Computed values

alpha-Al2O3 in No. 167, Pb_Al, charge 0, spin 1/2, about C3 symmetry, nucleus: Pb with 6 O at 2.10 to 2.33 Å, part of the defect and with the most spin | HSE06 (remark: the isotropic part lacks core polarization) | a_iso for ²⁰⁷Pb: 42452 MHz | anisotropic ²⁰⁷Pb hyperfine constant b (A∥ = a + 2b): 43.4 MHz